Simulation summary

the reaction AlCl2I* → AlCl2* + I* on Al/Cu-terminated θ-CuAl2(101)
functional: RPBE//rev-vdW-DF2
activation barrier relative to the adsorbed reactant: 0.09 eV
energy of the activated complex relative to the reactant in the gas phase: -0.74 eV

GeO2/Ge(001), Ge dangling bond (backed by three O) (charge -1; 3.4 Å into the amorphous GeO2 from the interface; nearest its centre are Ge at 0.0 Å, O at 1.9 Å and O at 1.9 Å) in a stack
functional: PBEsol on HSE06 geometries
remark: atoms' shifts narrowly missed their lab check; one small model of the interface
defect-induced initial-state O 1s CLS of a single atom at 3.4 Å from the centre of the defect: -0.59 eV
defect-induced initial-state O 1s CLS of a single atom at 3.5 Å from the centre of the defect: -0.57 eV
defect-induced initial-state O 1s binding-energy shift for one atom 3.6 Å from the defect center (lower-valued of 2 site types at that distance): -0.66 eV
defect-induced ΔE_B(O 1s) (initial state, one atom 3.6 Å from the defect center, higher of 2 distinct values there): -0.38 eV
defect-induced initial-state O 1s CLS of a single atom at 3.8 Å from the centre of the defect: -0.46 eV
defect-induced initial-state O 1s binding-energy shift for one atom 3.9 Å from the defect center (lower-valued of 2 site types at that distance): -0.57 eV

HfZrO4 (space group Pc), Sc on Hf's site next to Y on Zr's site, polar orthorhombic phase, Hf and Zr in alternate (001) planes, charge -1, spin 1/2, about C1 symmetry, nucleus: Zr with 7 O at 1.99 to 2.27 Å, 3.13 Å from the atom with the most spin
functional: DD-PBE0 on HSE06 geometries
remark: this charge is never the stable one
⁹¹Zr quadrupole coupling constant C_Q: 29.7 MHz
atomic spin population (Voronoi partitioning): -0.005 electrons

C interstitial near the interface of SiO2 on both c-plane faces of 4H-SiC (model no. 3), 3.6 Å into the 4H-SiC from interface 2, the C face, (000-1), of 4H-SiC against SiO2, bonded to 1 C + 3 Si at charge +2, bonded to 1 C + 3 Si at charge -2
functional: HSE
remark: one site in one model; its depth differs with its charge; this method missed its lab check
Fermi contact term of the C-13 hyperfine interaction on the highest-spin-density atom, charge state -1: 66.4 MHz

c-silicon, complex formed by a substitutional Ge impurity and a substitutional Se impurity, charge +1, spin 1/2, about C3v symmetry, nucleus: Si with 4 Si at 2.35 to 2.36 Å, 7.93 Å from the atom with the most spin, mean of 3 alike
functional: HSE
remark: probably depends on the cell's size
atomic spin population (Voronoi partitioning): 0.009 electrons
s-orbital spin population in the atom's PAW sphere: 0.001 electrons
p-orbital spin population in the atom's PAW sphere: 0.001 electrons
d-orbital spin population in the atom's PAW sphere: 0.001 electrons

Cl diffusion along the Σ3 (111)[1-10] symmetric tilt grain boundary in fcc Ir
functional: RPBE
remark: the same calculation in r2SCAN missed its lab check
segregation energy from the Ir lattice interior, most stable bulk site as reference (negative = stable segregation): -0.56 eV

the gas-phase protolysis GeCl4 + CH3SH → GeCl3SCH3 + HCl
functional: r2SCAN-D4//ωB97X-D3(BJ)
ΔH of reaction at 298 K: 5.8 kJ mol⁻¹

4H-SiC (space group P63mc), As on Si's site next to Cl on C's site, 4H polytype, charge +1, spin 1/2, on the hexagonal site of C and the hexagonal site of Si, about Cs symmetry, nucleus: Si with 4 C at 1.88 to 1.90 Å, 2.65 Å from the atom with the most spin, mean of 2 alike
functional: PBEsol on HSE06 geometries
atomic spin population (Voronoi partitioning): 0.044 electrons

the reaction CH3C(CH2)N* → CH3CN* + CH2* on Si-terminated CoSi2(111) precovered with 2.7 Co per nm², 1.12 nm² cell
functional: rev-vdW-DF2
remark: this method missed its lab check on clean surfaces' barriers
activation barrier relative to the adsorbed reactant: 1.35 eV
reverse activation barrier from the separately adsorbed products: 0.77 eV
coverage-induced shift of the transition-state energy from its clean-surface value, both relative to the gas phase: -0.07 eV

clean p(2×2)-reconstructed Si0.5Ge0.5(100) surface with asymmetric dimers, F atom (bonded to Ge of the surface) of reacted SF6 (split into F3S (on Ge), F (on Ge) and 2 × F (on Si)), coverage 0.82 per nm²
functional: HSE06 ΔSCF on r2SCAN+rVV10 geometries
remark: not checked against measurements; one random arrangement of the alloy; other products may be lower
chemical shift ΔE_b of the fluorine 1s binding energy relative to fluorine bonded to sulfur in SF6 vapour: -6.08 eV

all-amorphous Al2O3-on-InGaZnO4 stack, Ga atom (bonded to 4 O at 1.77 to 1.94 Å; 2.7 Å from the defect's centre; 0.5 Å into the amorphous InGaZnO4 from the interface) at an O vacancy (charge +2; 0.2 Å into the amorphous InGaZnO4 from the interface) in a stack
functional: PBEsol ΔSCF on HSE06 geometries
remark: atoms' shifts narrowly missed their lab check; one small model of the interface; includes a wider rearrangement of the stack; not converged with the cell's size
ΔE_B(Ga 2p) relative to the same atom in the defect-free system: 0.82 eV
initial-state contribution to the Ga 2p core-level shift relative to the same atom without the defect: 0.81 eV

BN (space group F-43m), interstitial Al, charge +1
functional: GGA-PBEsol
remark: from a small supercell, whose images affect the defect strongly
on-site force constant of Al along the softest direction: 32.0 eV/Å²
on-site force constant of Al along the intermediate principal axis: 35.0 eV/Å²
maximum principal value of the onsite force-constant tensor Φ_ii of the aluminum atom: 37.3 eV/Å²

a-InZnO (In:Zn = 5:1), In atom (bonded to 5 O; 3.89 Å from the defect) at an O vacancy (charge 0; the missing O was bonded to 3 In; nearest metals In at 1.7 Å, In at 1.8 Å, In at 2.1 Å, In at 3.5 Å and In at 3.8 Å)
functional: LAK on r2SCAN geometries
remark: such values missed their lab check, which had only other elements; a learned potential made the glass; it may ionize in a larger cell
nuclear quadrupole interaction constant C_Q(¹¹⁵In): 157 MHz

interstitial Cl in a-InGaZnO4 at a reduced density of 5.53 g/cm³, mean over sites
functional: HISS
remark: a learned potential made the glass; not checked against measurements; a lower hop is often missed; one hop doesn't show how mobile it is
minimum Cl jump barrier, charge state -1: 1.07 eV

single-layer MoS2 in which S has been replaced by Cl at a density of 1.4 per square nanometre, recoil ejection of MoCl from the surface, kick along the outward normal to the group MoCl as a whole with ligands that it shared with its neighbours, which has 5 Mo-S and 2 Cl-Mo bonds to the surface and whose Mo lies 1.77 Å below the highest atom, 1.40 nm² cell at 0 K
functional: r2SCAN molecular dynamics
remark: not checked against measurements
estimated residual outward kinetic energy of MoCl after escape, for a recoil energy of 15.32 eV: 0.49 eV

wurtzite aluminum nitride (space group P63mc, hexagonal), complex formed by a B-for-Al substitution and a vacant N site, charge +2, spin 1/2, about Cs symmetry, nucleus: Al with 4 N at 1.88 to 1.91 Å, 3.0 Å from the atom with the most spin, mean of 2 alike
functional: PBEsol on HSE06 geometries
remark: the isotropic part lacks core polarization
isotropic component of the aluminum-27 hyperfine interaction: 13.0 MHz
²⁷Al dipolar hyperfine coupling b (A_∥ = a_iso + 2b): 0.86 MHz